{"formula": "Ta-Mo-Au compound TaMoAu", "sg": "Cmmm", "xc": "DFT-PBEsol", "formation energy [eV/atom]": -0.06}
{"formula": "Ti-V-W compound TiV4W", "sg": "F-43m", "xc": "MACE-MPA-0 (machine-learned potential)", "formation energy [eV/atom]": -0.01}
{"formula": "ordered Rb0.75K0.25H", "sg": "Cmmm", "xc": "DFT-HSE06", "formation energy [eV/atom]": -0.19}
{"formula": "Li-Nb-Ir-In compound LiNbIrIn", "sg": "F-43m", "xc": "DFT-PBEsol", "formation energy [eV/atom]": -0.43}
{"formula": "Nb-Ru-Ir compound Nb3Ru4Ir", "sg": "I4/mmm", "xc": "DFT-HSE06", "formation energy [eV/atom]": -0.26}
{"formula": "BaLaNi2Bi2", "sg": "P-3m1", "xc": "AM05", "formation energy [eV/atom]": -0.44}
{"formula": "LaPt2Sn2", "sg": "I4/mmm", "xc": "DFT-HSE06", "remark": "doubtful: it includes the strain energy of another functional's geometry", "formation energy [eV/atom]": -0.99}
{"formula": "SbTe2", "sg": "C2/m", "xc": "rVV10", "formation energy [eV/atom]": -0.05}